DFT results

| formula | symmetry | system | functional | remark | result |
|---|---|---|---|---|---|
| BaO6Br2 (110) | C2/c | 12.3 Å thick layer | r²SCAN | - | mean distance to the nearest neighbour 1.778 Å; distance between the film's outermost nuclei 11.51 Å; shortest distance between two atoms 1.646 Å |
| BaTiS4 (110) | C2/c | 12.7 Å thick layer | PBEsol | - | mean distance to the nearest neighbour 2.305 Å; distance between the film's outermost nuclei 11.34 Å; shortest distance between two atoms 2.075 Å |
| Sr3Ga2P4 | C2/c | - | PBEsol | - | hole mass (harmonic mean over directions) 0.308 m_e |
| InAlSe2 | R3m | - | AM05 | - | calculated gap between filled and empty levels 0.000 eV |
| Ti2Pd2In | P4/mbm | - | HISS | - | density of states within about 0.2 eV of the Fermi level 0.367 states/eV per atom |
| HfNbAu | P4/nmm | Ta-for-Hf substitution (TaHf), substituted fraction x = 1/8 | WC | - | density of states within about 0.4 eV of the Fermi level 0.784 states/eV per atom |
| Fe2Co3NiPd2 | P-1 | - | HISS | doubtful: it includes the strain energy of another functional's geometry | energy of mixing from Fe2Co3Ni3 and Fe2Co3Pd3 in the C2/m structure -11.28 meV/atom |
| Ba2Au3Zn4Ge | P-4m2 | neutral Zn vacancy (site 2 of 3), 30-atom cell, from the pure elements | rev-vdW-DF2 | doubtful: it includes the strain energy of another functional's geometry | defect formation energy 0.70 eV |
| TaVO5 | Pnma | Re substituting for Ta, 1 in 4 | r²SCAN | - | lattice constant a 11.85 Å; lattice constant b 5.521 Å; lattice constant c 6.928 Å; mean distance from the doped site to its 6 nearest neighbours 1.916 Å; change in volume per atom -1.530 % |
| Pd4Pt4In | I4/mmm | - | vdW-DF-C09 | doubtful: it includes the strain energy of another functional's geometry | energy of formation -0.21 eV per atom |
| HfTiNbN3 | P3m1 | - | SevenNet-0 (machine-learned potential) | without LO-TO splitting | top optical phonon 564 cm⁻¹ |
| LaY2Ni4Zn2 | C2/m | - | HSE06 | - | density of states within about 0.2 eV of the Fermi level 0.520 states/eV per atom |
| CoSn8 | P31m | neutral Sn vacancy (VSn) (next to 1 Co and 8 Sn), supercell of 27 atoms, under cobalt-rich conditions | PBEsol | - | defect formation energy 0.45 eV |
| LaCuCoP2 (100) | I-4m2 | 3.9 Å thick layer | rMS-RPBEl | doubtful: it includes the strain energy of another functional's geometry | surface energy 1.00 J/m² |
| L12 Pt3Sn | Pm-3m | Cd substituting for Sn, 1 in 8 | PBEsol | - | substitution energy 0.50 eV |
| PtSnS (100) | Pca2_1 | 9.2 Å thick layer | MS0 | doubtful: the k-points may have missed a band edge, or a crossing of bands | ionization potential 4.71 eV |